Computed values

B2 HfRu [Pm-3m] | PBEsol (remark: without LO-TO splitting) | top optical phonon: 171 cm-1
Pt₃In [Pm-3m], lattice fixed to that of Ag₃In | PBEsol | mean distance to the nearest neighbour: 2.927 Å | mean distance from the Pt site to its 12 nearest neighbours: 2.927 Å
SbGaNAs [Pmm2] | PBEsol | energy of formation: 0.2 eV/atom
ordered Cd₀.₅Mg₀.₅S₀.₅Se₀.₅ [R3m] | MS2 | mean electron mass: 0.19 m_e